Simulation summary

Formula  Space group  System  Method  Remark  Result
fivefold-coordinated site on GaF3(01-12)  -  reaction Ga(C2H5)2* + F* + Zn(C2H5)2(g) → Ga(C2H5)3* + ZnF(C2H5)(g) at a top Ga atom (originally bonded to 5 F), 2.01 nm² cell  HSE06-D3(BJ)//r²SCAN+rVV10  not checked against measurements; a state may be metastable  reaction energy of the ligand's uptake 0.41 eV
antipolar orthorhombic (Pbca) HfO2 co-doped with 3.12 cat.% Sc and 3.12 cat.% V  -  stress-free, one quasi-random Hf30ScVO64 cell  r²SCAN+rVV10  not checked against measurements  shortest edge of the pseudocubic cell 4.978 Å; middle edge of the pseudocubic cell 5.039 Å; longest edge of the pseudocubic cell 5.208 Å
rocksalt MgO  -  substitutional Fe impurity at the Mg site (FeMg), net spin 4 μB at charge 0 and 3 μB at charge -1  DD-r²SCAN  -  mass-weighted displacement ΔQ between the charge states (0/-1) 1.21 amu^½ Å; largest displacement of an atom between the charge states (0/-1) 0.13 Å
a single Co adatom on two layers of pseudomorphic W on Mo(110)  -  -  r²SCAN+rVV10  not checked against measurements; functionals disagree on its spin; the added element's arrangement is assumed  hopping diffusion barrier in the easiest direction 0.555 eV
isolated N adatom on an unsupported 1T-ZrS2 monolayer  -  -  hybrid DFT (HSE06)  a further charge may be stable  most stable charge with Fermi level in mid gap 0.00 e; highest stable charge 1 e; lowest stable charge -1 e
rearranged form of amorphous HfO2 with F, then modified (added HF: 6.7 per nm²)  -  recoil ejection of HfF5 from the surface, kick along the outward normal to the group HfF5 as a whole with ligands that it shared with its neighbours, which has 2 Hf-F and 3 F-Hf bonds to the surface and whose Hf lies 1.62 Å below the highest atom, 1.19 nm² cell at 0 K, one trajectory after a recoil of 12.83 eV  r²SCAN molecular dynamics  may be off, as the trajectory didn't conserve energy well; a learned potential made the glass  rise of the HfF5 (at 17.8 fs) 0.52 Å; rise of the HfF5 (at 37.3 fs) 1.03 Å; rise of the HfF5 (at 58.3 fs) 1.52 Å; rise of the HfF5 (at 79.3 fs) 2.01 Å; rise of the HfF5 (at 101.8 fs) 2.51 Å; rise of the HfF5 (at 125.8 fs) 3.03 Å
α-cristobalite SiO2(101) with 4.9 single silanols per nm²  -  Cl atom (in Cl2Si; bonded to Si; accepting an H bond from O; one of 2 alike) of the adsorbed product of the step O-H* + O-SiCl3* → (O)2SiCl2* + HCl (earlier: SiCl4 binds at O-H and loses Cl as HCl), coverage 0.61 per nm²  r²SCAN ΔSCF on r²SCAN+rVV10 geometries  its lab check passed, but had no case like this; the product may have lower forms  core-level Cl 2p3/2 binding energy (from the vacuum level of the adsorbate-free surface, calibrated to one measured line) 206.45 eV
initially bare GaN(10-10), after replacing 2 N by 3 O at 1.0 places per nm²  -  0.99 nm² cell  rev-vdW-DF2//r²SCAN+rVV10  -  shift of the vacuum level from the unmodified surface (against the potential deep in the slab) 0.46 eV
α-Al2O3  R-3c  La–Ga complex (LaAl–GaAl), in its lowest form at each charge  hybrid DFT (HSE06)  not checked against measurements  relaxation volume (charge 0) 20.9 Å³; slope of the formation energy with tensile biaxial strain in the (001) plane (charge 0) -693 meV/%; slope of the formation energy with tensile strain under uniaxial stress along [100] (charge 0, minimum over orientations) -247 meV/%; slope of the formation energy with tensile strain under uniaxial stress along [100] (charge 0, maximum over orientations) -241 meV/%
amorphous InGaZnO_x (In/Ga/Zn molar ratio 5/1/6)  -  O atom (of a hydroxyl; neighbours In at 2.14 Å (which has 6 O), In at 2.40 Å (5 O); H at 0.988 Å; 0.99 Å from the defect) at an O vacancy holding two H (charge +2; as one H on metal and a hydroxyl; the missing O was bonded to 2 In and 1 Ga; nearest metals Ga at 1.8 Å, In at 2.3 Å, In at 2.4 Å, Zn at 3.4 Å and Zn at 3.7 Å)  DFT (r2SCAN)  not checked against measurements; a learned potential made the glass; without the cell's charged background, about 0.2 eV higher per unit of positive charge; with the core hole its sign may differ  initial-state O 1s binding-energy shift (relative to its element's mean in the defect-free film) 0.33 eV; initial-state O 1s binding-energy shift (relative to the same atom without the defect) 0.26 eV
surface reaction SiH3N(CH3)2(ads) → SiH2N(CH3)2(ads) + H(ads) on Ni/Si-terminated NiSi(111) initially covered with PF3 at 2.6 per nm²  -  1.16 nm² cell  r²SCAN+rVV10//rev-vdW-DF2  the same calculation in rev-vdW-DF2 missed its lab check on clean surfaces' barriers; the layer rearranges into a higher form than its reference, and a lower one may exist; an adsorbed state may be short-lived; the saddle has no imaginary mode on a rigid slab  activation barrier from the adsorbed reactant 0.39 eV
hydroxylated m-ZrO2 (001) surface, bridging OH density 7.5 nm⁻², following replacement of 3.7 OH nm⁻² by Br  -  1.07 nm² cell  rev-vdW-DF2//r²SCAN+rVV10  -  shift of the vacuum level from the unmodified surface (against the potential deep in the slab) 0.84 eV
p-OSG (SiCOH) with 2 CH3 per 3 Si (cell composition Si27C18O45H54)  -  reaction Si-CH3 + HBr → Si-Br + CH4 of one molecule with one Si-CH3 bond, at one 1.84 Å bond picked for a low transition state, with the attacked Si bonded to 3 O and 1 C, and the leaving C to 3 H and 1 Si at angles of 111°, 111° and 111° to the bond, in the product  r²SCAN+rVV10  the glass is a bond-switching model  distance from the attacked Si to the molecule's Br 2.22 Å
zincblende Si0.5Ge0.5  -  interstitial vanadium atom, an ordered alloy, charge +2, spin 3/2, about Td symmetry, nucleus: V with 4 Si at 2.51 Å and 6 Ge at 2.81 to 2.82 Å, part of the defect and with the most spin  DD-PBE0 on HSE06 geometries  transition-metal guests' couplings missed their lab check; the orbital term is left out, and may be large  isotropic ⁵¹V hyperfine coupling a -57.0 MHz; axial ⁵¹V hyperfine coupling b (A∥ = a + 2b) 0.00 MHz
a parallel bilayer of CdI2-type ZnBr2 on HfSe2 in AbC AbC stacking  -  sites lettered from the bottom, anions in capitals, strained to a common lattice  optB86b-vdW  not checked against measurements; sensitive to the choice of valence shells  interlayer spacing between the facing atomic planes 3.148 Å
HfF3(ads) on HfN(100) with Hf/N termination  -  -  rev-vdW-DF2  this method missed its lab check  adsorption energy (negative if bound) -3.61 eV; formation energy (against Hf(s), HF(g) and H2(g)) -6.83 eV